crystal & space group & system & method & remark & result \\
\hline
third intermediate in the aqueous cleavage of the Si-N bond of Si(CH2SiH3)(OH)2-NHSiH3 (a cluster model of SiCN) by F⁻ with NH4⁺ & - & 3 further explicit waters, etchant at 1 mol/L, its parts already together, associative path; at this point: adduct & B3LYP-D4/C-PCM & - & distance between the central Si and the leaving N 2.173 Å; Si-F bond length (entering group) 1.751 Å; angle between the newly formed bond and the leaving-group bond 174 degrees \\
diamond (Fd-3m) with As_C defects at a concentration of 1.4×10²¹ cm⁻³ (site fraction 0.781%) & - & neutral dopants on a regular lattice, r2SCAN cell of the dopant-free crystal, SOC off & LAK on r²SCAN geometries & the same calculation in HSE06 missed its lab check & optical effective mass of the undoped host in the rigid-band approximation at the same electron concentration 0.413 mₑ; unscreened plasma frequency ħω_p (rigid-band model of the undoped host, same electron density) 2.15 eV \\
In-Ga-Zn oxide (amorphous, 2:3:1 metal atomic ratio) & - & Ga atom (bonded to 4 O; 3.89 Å from the defect) at interstitial H (charge +1; as a hydroxyl; nearest metals Zn at 2.5 Å, Ga at 2.6 Å, In at 2.6 Å, In at 2.7 Å and In at 2.7 Å) & LAK on r²SCAN geometries & such values missed their lab check; a learned potential made the glass; the sign means little, as η is near 1 & gallium-71 quadrupolar coupling C_Q 17.9 MHz \\
vacant O site in amorphous In–Ga–Zn oxide (In:Ga:Zn = 2:1:1) & - & 171-atom model no. 1 & HISS + transition-state theory with r²SCAN prefactors & a learned potential made the glass; not checked against measurements; corrected for the glass's own relaxation & base-10 logarithm of the diffusivity prefactor D$_0$ in cm²/s in the +2 charge state, 100–400 °C -0.3 \\
a-In-Zn-O (cation ratio In:Zn = 1:1) & - & O atom (bonded to 3 In and 1 Zn; 2.88 Å from the defect) at interstitial H (charge -1; as a hydroxyl; nearest metals In at 2.5 Å, In at 2.5 Å, In at 2.7 Å, Zn at 2.8 Å and In at 2.9 Å) & LAK on r²SCAN geometries & such values missed their lab check; a learned potential made the glass; it may ionize in a larger cell; metals trap two of the electrons, and in HSE06 such forms are almost never as stable as charge +1; the sign means little, as η is near 1 & nuclear quadrupole coupling constant C_Q of ¹⁷O -3.29 MHz \\
O-site N near the a-HfO$_2$/a-SiO$_2$ interface & - & 1.3 Å from interface 1 in a-HfO$_2$, coordinated by 3 Hf & HSE06 & one site in one model & M$_{tot}$ (spin) for charge state +4 1 μ_B; d$_{min}$ of the N atom (bond to O, q = +4) 1.282 Å; IAO partial charge on N (charge state +4) 0.11 e; Hirshfeld spin on the main spin-bearing atom, N, q = +4 0.55 μ_B \\
Si adatom on Au(100) & - & - & transition-state theory on RPBE with r²SCAN+rVV10's prefactor & the same calculation in r2SCAN+rVV10 missed its lab check on barriers & rate constant k$_{hop}$(25 °C) per path, easiest direction 0.00017 s⁻¹; rate constant k$_{hop}$(100 °C) per path, easiest direction 0.34 s⁻¹; rate constant k$_{hop}$(250 °C) per path, easiest direction 2000 s⁻¹; rate constant k$_{hop}$(400 °C) per path, easiest direction 250000 s⁻¹ \\
substitutional Cl_Sc at the coincidence boundary between Al$_3$Sc (111) and N-terminated wz-AlN (000$\bar{1}$) & - & optimal segregation site, A = 1.16 nm² per solute, coincidence lattice of 4:13 surface meshes, azimuthal rotation 13.9°, AlN strained by 3.2% and 3.2% & r²SCAN & an idealized interface, with no sites tried inside the AlN & smallest Cl-Al spacing around the Cl solute 2.31 Å; smallest Cl-Sc spacing around the Cl solute 2.56 Å; smallest Cl-N spacing around the Cl solute 2.89 Å; Bader partial charge of the Cl impurity atom -0.97 e; Cl solute Voronoi volume 21.1 Å^3 \\
an extra Mg atom in amorphous Zr41Si11N48 & - & relaxed from the largest voids, mean over sites & r²SCAN & this method missed its lab check; a learned potential made the glass; other atoms move most in some hops; some hops don't start from their lowest state; the glass settled further at some sites; single hops understate the barrier to diffusion & migration barrier of the lowest-energy single hop, relative to its starting site 1.09 eV; solution energy at the easiest hop's saddle against bulk Mg 1.30 eV \\
baddeleyite (zirconium oxide) & - & substitutional iridium impurity at the zirconium site, charge -2, spin 1/2, about C1 symmetry, nucleus: Zr with 7 O at 2.05 to 2.34 Å, 3.63 Å from the atom with the most spin & DD-PBE0 on HSE06 geometries & this charge is never the stable one & integrated spin magnetization in the atom's Voronoi volume 0.008 electrons \\
Al(C$_2$H$_5$)$_2$(ads) → Al(C$_2$H$_5$)(ads) + C$_2$H$_5$(ads) on Al/Cu-terminated θ CuAl$_2$(101) & - & - & optB88-vdW//rev-vdW-DF2 & the same calculation in rev-vdW-DF2 missed its lab check & activation energy (E$_a$) relative to the adsorbed reactant state 0.47 eV \\
the reaction Ru(EtCp)(dmpd)* + O* → Ru(cyclo[C(CH2CH2)CHCHCHCH])(dmpd)* + OH* on Ru(10-11) & - & dmpd: 2,4-dimethylpentadienyl & harmonic transition-state theory on r²SCAN+rVV10//rev-vdW-DF2 & the same calculation in rev-vdW-DF2 missed its lab check on barriers; an adsorbate's ring lies on the surface, and has nearly left its metal & log10 of the backward rate constant in site⁻¹ s⁻¹ at 300 °C and unit coverages -28.1 \\
interstitial molecular N$_2$ in amorphous gallium zinc oxide (Ga:Zn = 1:1) & - & at a void-edge site hosting molecular N$_2$ at q = 0, one N coordinated to Zn at 2.42 Å, the other not metal-coordinated, E$_F$ = E$_C$, N$_2$ gas reference & r²SCAN & a learned potential made the glass; not checked against measurements; without dispersion; one site in one model & E$_f$ (q = 0) 0.53 eV \\
clean C54-TiSi$_2$(001) slab & - & surface Si atom (bonded to 4 Ti, and to Hf of the adsorbate; 0.1 Å above the adsorbate-free surface's top heavy atom) beside intact adsorbed HfCp(NMe2)3, adsorbed at an areal density of 0.64/nm² & r²SCAN on r²SCAN+rVV10 geometries & the thin slab distorts; the surface is metastable, as it has a lower form; partly dissociated, with a bond stretched by over 18%; at best metastable, as a reacted form is lower & Bader charge on Si in the ground state -0.70 e; Q$_{Bader}$ of Si (final state, incl. core-hole charge) -1.13 e \\
the reaction Ni(CH2CHCH2)2* → Ni(CH2CHCH2)(CH2CCH2)* + H* on Ni-terminated δ-Ni2Si(100) (axes b < a < c) & - & - & harmonic transition-state theory on r²SCAN+rVV10//rev-vdW-DF2 & the same calculation in rev-vdW-DF2 missed its lab check on barriers & lg(k$_{fwd}$/s⁻¹) at 200 °C 3.9; lg(k$_{fwd}$/s⁻¹) at 300 °C 5.5; lg(k$_{fwd}$/s⁻¹) at 400 °C 6.6 \\
diffusion of the pair of substitutional Ru and a vacancy on Al sites along the Σ3 (112)[1$\bar{1}$0] symmetric tilt grain boundary in CsCl-type RhAl & - & - & PBEsol & not checked against measurements; the defect's lowest form includes an antisite, and might come apart; a path might leave an antisite behind & energy barrier to migration along [1$\bar{1}$0] 2.57 eV \\
amorphous form of In$_2$O$_3$ & - & H atom (of a hydroxyl; nearest O at 0.973 and 2.02 Å; its O has In at 2.10 Å (which has 6 O), In at 2.27 Å (6 O), In at 2.48 Å (7 O)) at interstitial H (charge +1; as a hydroxyl; nearest metals In at 2.4 Å, In at 2.4 Å, In at 2.5 Å, In at 2.7 Å and In at 3.5 Å) & HSE06 on r²SCAN geometries & such values missed their lab check, which had only other elements; a learned potential made the glass; the structure isn't a minimum in HSE06 & C_Q (e²qQ/h) of ²H 0.274 MHz; EFG tensor asymmetry 0.04 \\
gas-phase dissociation BMe2(hfac)⁺ → BMe(hfac) + CH3⁺ & - & hfac: hexafluoroacetylacetonato & ωB97M-V//ωB97X-D3(BJ) & not checked against measurements & E$_{diss}$ at 0 K 2.36 eV \\
the reaction (CH3)3CNH2* → CH3C(CH2)(CH3)NH2* + H* on Ir(111) precovered with 1.9 (EtCp) per nm² & - & 1.61 nm² cell & harmonic transition-state theory on r²SCAN+rVV10//rev-vdW-DF2 & the same calculation in rev-vdW-DF2 missed its lab check on clean surfaces' barriers; may be too fast, as any rise to the separated fragments isn't counted & lg(k$_{fwd}$/s⁻¹) at 200 °C 4.5; lg(k$_{fwd}$/s⁻¹) at 300 °C 5.9; lg(k$_{fwd}$/s⁻¹) at 400 °C 6.9 \\
amorphous In-Ga-Zn oxide (In:Ga:Zn = 5:1:6) & - & mean spectrum of 8 random O atoms, defect-free, quenched sample 5, 1 eV broadening, energy scale calibrated to ZnO's measured peak & r²SCAN with half a core hole & not checked against measurements; a learned potential made the glass & X-ray absorption cross-section σ at O K-edge peak 1 of 2 0.86 Mb; σ$_{abs}$ at O K-edge peak 2 of 2 0.94 Mb \\
vanadium aluminum carbide (V$_2$AlC) & #194 & antimony diffusing by the vacancy mechanism, substituting for Al, as a complex with a vacant Al site & optB86b-vdW on r²SCAN geometries & not checked against measurements; activation energies built on it missed their lab check & barrier to migration parallel to the (001) plane 0.84 eV; highest saddle-point energy for solute jumps, relative to the most stable solute–vacancy pair 0.55 eV \\
a single Al adatom at a B step (with a triangular microfacet), with Ni in every second site of its edge, of Al(111) & - & - & transition-state theory on PBEsol with r²SCAN+rVV10's prefactor & the same calculation in r2SCAN+rVV10 missed its lab check on barriers; a lower route may have been missed; the adatom is metastable, as it's lower once it enters or rearranges the surface; probably depends on the cell's size; the clean slab's structure differs between functionals; the added element's arrangement is assumed; only a scale, as the barrier is under 3 kT & step-down rate per path via exchange with a step-edge atom at 25 °C 1.2e+12 s⁻¹; step-down rate per path via exchange with a step-edge atom at 100 °C 1.4e+12 s⁻¹; step-down rate per path via exchange with a step-edge atom at 250 °C 1.9e+12 s⁻¹; step-down rate per path via exchange with a step-edge atom at 400 °C 2.2e+12 s⁻¹ \\
a-In-Zn-O (cation ratio In:Zn = 1:5) & - & Zn atom (neighbours O at 1.94, 2.00 and 2.01 Å; H at 1.74 Å; nearest metal Zn at 2.74 Å; 1.74 Å from the defect) at an O vacancy holding one H (charge +1; as H on metal; the missing O was bonded to 2 In and 1 Zn; nearest metals Zn at 2.0 Å, In at 2.1 Å, In at 2.5 Å, Zn at 2.8 Å and Zn at 3.2 Å) & LAK on r²SCAN geometries & such values missed their lab check; a learned potential made the glass & QCC C_Q for Zn-67 11.8 MHz; EFG tensor asymmetry 0.73 \\
amorphous Ga-Zn oxide (Ga:Zn = 2:1) & - & Ga atom (bonded to 4 O at 1.80 to 1.85 Å), defect-free, quenched sample 3 & HSE06 on r²SCAN geometries & such values missed their lab check; a learned potential made the glass & gallium-71 quadrupolar coupling C_Q 11.0 MHz \\
Ti2CN & I41/amd & Ga migration by the interstitial mechanism, an ordered alloy & r²SCAN & not checked against measurements & activation energy for migration in the [100] direction 1.18 eV; activation energy for migration in three dimensions 1.99 eV; formation energy of the highest transition state for Ga migration, referenced to bulk Ga 10.17 eV \\
In-Ga-Zn oxide (amorphous, 2:1:3 metal atomic ratio) & - & O atom (bonded to 1 In and 3 Zn; 2.79 Å from the defect) at interstitial H (charge -1; as H on metal; nearest metals Zn at 1.7 Å, Zn at 1.9 Å, Zn at 2.5 Å, Zn at 2.8 Å and Zn at 3.1 Å) & r²SCAN & not checked against measurements; a learned potential made the glass; usually not the lowest form at this charge; includes a lasting rearrangement of the glass; without the cell's charged background, about 0.2 eV higher per unit of positive charge; with the core hole its sign may differ & initial-state O 1s core-level binding energy shift relative to the O average in the defect-free film 0.02 eV; initial-state O 1s core-level shift (CLS) from the same atom's binding energy in the pristine structure -0.48 eV \\
SiCl$_2$OH adsorbed on the (110) facet of Mo$_5$Si$_3$ with Si as the terminating layer & - & - & rev-vdW-DF2 & - & q$_{Bader}$(ads) -0.37 e; adsorbate-induced work function change, one adsorbate per 1.01 nm² 0.24 eV; highest harmonic wavenumber of the adsorbate 3589 1/cm \\
Si(NHSiH$_3$)(NH$_2$)$_2$-NH$_2$ (silicon nitride cluster model) + H2O at the first intermediate of NH$_3$-assisted Si-N cleavage in aqueous solution & - & 3 further explicit waters, etchant at 1 mol/L, associative path; at this point: adduct & ωB97M-V/SMD//B3LYP-D4 & - & Wiberg bond order (WBO) of the silicon–nitrogen bond to the leaving group 0.58; charge of the central Si in Knizia's intrinsic atomic orbital scheme 1.70 e; leaving N atom charge (IAO) -0.98 e; Wiberg bond index of the newly formed Si–O bond 0.47 \\
copper (Cu) & #225 & Mg-P pair (Mg on Cu's site and P on Cu's site), 108-site supercell, pair separation 2.67 Å, lattice-site separation 2.53 Å, 4 common host neighbors & r²SCAN & this method missed its lab check on indium's pairs in Cu and Ag & pair binding energy (positive when binding is favorable) 0.055 eV \\
otherwise bare Si(001)-2×1 & - & band of the wag of SiH2 bonded to two Ge (one mode per cell) at the reacting site before the step SiH2* → SiH* + H* (bridging neighbouring atoms of two dimers in one row (Ge and Ge)), 2.4 nm² surface cell & r²SCAN+rVV10 & - & harmonic vibrational frequency 642 1/cm; harmonic wavenumber with deuterium substituted for hydrogen 478 1/cm \\
c-boron arsenide & - & substitutional manganese impurity at the boron site & HSE06 & - & minimum Mn–As interatomic distance in charge state +1 2.31 Å; off-center displacement of Mn (charge state +1) 0.04 Å; minimum Mn–As interatomic distance in charge state 0 2.31 Å; off-center displacement of Mn (charge state 0) 0.02 Å; minimum Mn–As interatomic distance in charge state -1 2.29 Å; off-center displacement of Mn (charge state -1) 0.05 Å \\
EtSH adsorbed on 4H-SiC(000-1), with one H on each top C atom & - & adsorbed without dissociation, 1.02/nm² & r²SCAN+rVV10 & - & total Bader charge summed over the adsorbate atoms, net of nuclear charge -0.01 e; adsorption-induced change in vacuum level, ΔE$_{vac}$ 0.24 eV \\